NbW2MoSe8 (Pmm2, no. 25) by GFN1-xTB (tight binding) → density of states within about 0.4 eV of the Fermi energy 0.379 states/eV per atom
Mg5ZnO6 (C2/m, no. 12), substitutional N impurity at the O site (next to 6 Mg), site fraction 1/12 by PBE → theoretical E_LUMO − E_HOMO 0.000 eV